Calculated properties

Compound & Space group & System & Theory & Remark & Result \\
\hline
cubic VRh₃ & No. 221 & Mn_Rh defect, substituted fraction x = 1/24 & DFT (PBEsol) & - & density of states within about 0.4 eV of the Fermi level 0.744 states/eV per atom; spin polarisation near the Fermi level -4.21 %; net spin moment of the cell 1.68 μB; largest spin moment on one atom 2.054 μB \\
monoclinic NiNb₂S₆ & No. 12 & neutral Nbᵢ defect, 27-atom supercell & r2SCAN+rVV10 & - & density of states within about 0.4 eV of the Fermi level 0.287 states/eV per atom \\
orthorhombic Sr₂ScPt₄Zn₃ & No. 21 & Cu_Zn defect (5-fold site), substituted fraction x = 1/9 & DFT (PBEsol) & doubtful: it relaxed to a cell whose proportions differ from the given one's by over 8% & density of states within about 0.4 eV of the Fermi level 0.436 states/eV per atom \\
monoclinic Ca₃Ni₇Zn₂ & No. 12 & In_Zn defect, substituted fraction x = 1/6 & r2SCAN+rVV10 & - & density of states within about 0.4 eV of the Fermi level 0.734 states/eV per atom \\